Sr₆CuZn (space group Amm2, orthorhombic) was studied in r²SCAN, where its net magnetic moment μ equals 0.01 Bohr magnetons per atom.
Zr₂Ni₃AuAl₂ (space group P3m1, trigonal) was studied in r²SCAN, where its average QTAIM atomic volume of Zr equals 13.7 Å³, its average QTAIM atomic volume of Ni equals 18.1 Å³, its average QTAIM atomic volume of Au equals 25.5 Å³ and its average QTAIM atomic volume of Al equals 8.3 Å³.